Computed values

r²SCAN run on Mg4In14Sb17 [No. 8] finished: crystal density = 5.22 g/cm³, E_hull (compound itself excluded from the hull) = 27 meV atom⁻¹, atomisation energy per atom = 2.65 eV per atom, N(E_F) = 0.19 per eV per atom
r²SCAN+rVV10 run on Ni3CuCd4Zn4 [No. 6] finished: crystal density = 9.17 g/cm³, atomisation energy per atom = 2.69 eV per atom, N(E_F) = 0.344 per eV per atom